First-principles data

Au3In3Sb(0001) (space group R-3, No. 148), film thickness 11.2 Å | r²SCAN | specific surface energy 0.46 J/m2
AlB3P2As2(11-20) (space group P3m1, No. 156), film thickness 6.7 Å | HSE (remark: doubtful: it includes the strain energy of another functional's geometry) | specific surface energy 0.63 J/m2
TaGeSb(100) (space group P4/nmm, No. 129), film thickness 9.3 Å | PET-OMAD-S (machine-learned potential) | specific surface energy 1.63 J/m2
MnFe2Co3(010) (space group Cmmm, No. 65), film thickness 12.0 Å | r²SCAN | specific surface energy 2.18 J/m2